DFT-LDA run on La2GaAlO6 (space group C2/m), +0.5% biaxial strain in the (001) plane finished: total energy per atom referenced to zero strain = 0.602 meV atom⁻¹, mean in-plane stress (negative in compression) = 2.026 GPa
DFT (PBEsol) run on Ta2N (space group P-3m1), -1.2% uniaxial strain along [0001] finished: volume = 13.2 Å³ per atom
PET-OMAD-S (machine-learned potential) run on ZrTi6N7 (space group C2/m), +1.6% biaxial strain in the (001) plane, other dimensions held finished: total energy per atom referenced to zero strain = 8.797 meV atom⁻¹, mean in-plane stress (negative in compression) = 8.781 GPa
DFT (PBE) run on Sn3STe2 (space group P-3m1), on the lattice of Pb3STe2 finished: average nearest-neighbour interatomic distance = 3.156 Å, average distance from the Sn site to its 6 nearest neighbors = 3.193 Å
WC run on BaGeO2, two-dimensional crystal finished: ionization potential (IP) = 2.92 eV
SCAN run on trigonal Ta2V2CN3 (space group P3m1) finished: N(E) within ~0.2 eV of E_F = 0.367 states/eV per atom
WC run on monoclinic NbTi3Si4 (space group Pm) (remark: doubtful: it includes the strain energy of another functional's geometry) finished: formation energy = -0.78 eV per atom
DFT (PBEsol) run on hexagonal CdHgTe2 (space group P-6m2), Amm2 starting geometry finished: avg. Fermi velocity v_F = 3.493 10⁵ m/s, total-energy difference E − E_P-6m2 = -1.32 meV atom⁻¹
DFT (PBE) run on Ni2Cu3 (space group C2/m), +2% biaxial strain in the (001) plane finished: first-shell Cu bond distance (max.) = 2.592 Å, out-of-plane strain normal to (001) = -2.162 %
GLLB-SC run on cubic Sc3AlN4 (space group P-43m), uniaxial ε_[110] = +1.5%, ε_⊥ = 0 finished: calculated electronic band gap = 4.60 eV
DFT (PBE) run on BaCaOSe (space group P4/mmm), at 3 GPa finished: a = 3.945 Å, cell parameter along the c axis = 6.225 Å, ρ = 4.670 g/cm³, average nearest-neighbour interatomic distance = 2.789 Å, shortest center-to-vertex distance in the Ca coordination polyhedron = 2.789 Å, first-shell Ca bond distance (max.) = 3.113 Å
rigid-ion Morse (force field) run on BaSrTi2O6 (space group Amm2), +3% biaxial strain in the (001) plane (remark: doubtful) finished: volume = 12.8 Å³ per atom
r2SCAN meta-GGA run on monoclinic Ta5VN6 (space group Cm) (remark: doubtful) finished: N(E) within ~0.4 eV of E_F = 0.153 states/eV per atom
HSE06@PBE run on tetragonal LaBiGa2O6 (space group P4/mmm), external pressure of 6 GPa finished: calculated E_g (direct) = 4.375 eV
r2SCAN meta-GGA run on rhombohedral NbMoAl10 (space group R-3) finished: N(E) within ~0.4 eV of E_F = 0.205 states/eV per atom
DFT (PBE) run on w-BN finished: ρ = 3.452 g/cm³, average nearest-neighbour interatomic distance = 1.567 Å, a = 2.555 Å, cell parameter along the c axis = 4.225 Å, average distance from the B site to its 4 nearest neighbors = 1.571 Å [measured: density = 3.48 g/cm³ (wurtzite, 300 K), a = 2.55 Å (wurtzite, 300 K)]
DFT (PBE) run on Cu (space group Fd-3m) finished: N(E) within ~0.2 eV of E_F = 0.334 states/eV per atom, energy relative to hcp = 148.4 meV atom⁻¹
DFT (PBEsol) run on monoclinic Al2RuFeO6 (space group C2/m) finished: magnetization M = 0.23 μ_B/atom
DFT (PBEsol) run on Cu2NiSn (space group F-43m), at 10 GPa finished: N(E) within ~0.2 eV of E_F = 0.365 states/eV per atom, avg. Fermi velocity v_F = 8.770 10⁵ m/s
MACE-MPA-0 (machine-learned potential) run on hexagonal V4ZnPbC2 (space group P-6m2) finished: volume = 13.2 Å³ per atom
rigid-ion Morse (force field) run on tetragonal BaCaZr2O6 (space group P4/mmm) finished: frequency of the lowest Γ-point optical mode (negative values denote imaginary frequencies) = -84.53 cm⁻¹
DFT-LDA run on monoclinic Ti2PtNiSi4 (space group Pm), (001) plane strained biaxially by -0.5% finished: N(E) within ~0.2 eV of E_F = 0.333 states/eV per atom, total energy per atom referenced to zero strain = 0.566 meV atom⁻¹, mean in-plane stress (negative in compression) = -1.111 GPa
DFT (PBEsol) run on TiS (space group P63/mmc) finished: N(E) within ~0.2 eV of E_F = 0.566 states/eV per atom
PET-OMat-S (machine-learned potential) run on D022 NbAl3 (space group I4/mmm), +2.25% shear strain between [110] and [001] finished: frequency of the lowest Γ-point optical mode (negative values denote imaginary frequencies) = 174.8 cm⁻¹